Calculated properties

At the rev-vdW-DF2 level, Ru(CH2C(CH)CH2) adsorbed on Ru(0001) precovered with 11.8 O per nm² (in-plane cell area 1.02 nm²) shows a shortest Ru_ads–Ru_surf distance of 2.57 Å, a smallest bond length between C of the adsorbate and Ru of the surface of 2.06 Å, a max. Ru-C bond length (adsorbate) of 2.18 Å and a longest carbon-carbon bond length in the adsorbate of 1.47 Å.